With ωB97X-D3(BJ), we obtain for the bimolecular gas-phase exchange WH3F3 + SiH4 → WH4F2 + SiH3F a ΔS‡(298 K, 1 bar) relative to separated reactants on the singlet surface of -151.9 J/(mol K) and a ΔZPVE from the separated reactants to the singlet TS of 8.1 kJ mol⁻¹. With r²SCAN with semicore states, we obtain for an O atom (bonded to 3 Ga at 1.80 to 1.89 Å) in amorphous In-Ga oxide (In:Ga = 1:5) (defect-free, quenched sample 8) (remark: such values missed their lab check; a learned potential made the glass) an electric quadrupole coupling constant C_Q of the O-17 nucleus of 4.66 MHz.